Calculated properties

Q: What does DD-PBE0 on HSE06 geometries give for a boron vacancy (V_B) in hexagonal BN (at the measured lattice, charge -1, spin 1, about D3h symmetry, nucleus: B with 3 N at 1.44 to 1.45 Å, 3.3 Å from the atom with the most spin, mean of 6 alike)?
A: The isotropic component of the boron-11 hyperfine interaction is 0.02 MHz, the axial part b of the boron-11 hyperfine tensor (where A∥ = a + 2b) is 0.36 MHz, the boron-11 quadrupole coupling constant (QCC) is 3.75 MHz and the N↑ − N↓ in the atom's Voronoi cell is -0.001 electrons.